Compound	Symmetry	Functional	Electron density of states mass [m_e]	Effective density of conduction states at 300 K [per cm³]	Distance to the next conduction band of its spin [eV]	Hole mass [m_e]	Hole density of states mass [m_e]	Effective density of valence states at 300 K [per cm³]
copper(III) fluoride	R-3c, No. 167	r2SCAN	16	1.5e+21	0.00	10	16	1.6e+21
YW2MoO8	P2/c, No. 13	r2SCAN+U	5.6	3.3e+20	0.00	12	12	1.1e+21